Computed values

- Ca2SiB2O7 (P-421m), Al on Si's site, in the growth that favours it most: r2SCAN with HSE06 band edges (remark: further charges may be stable) E$_{form}$ (E$_F$ at midgap) -0.86 eV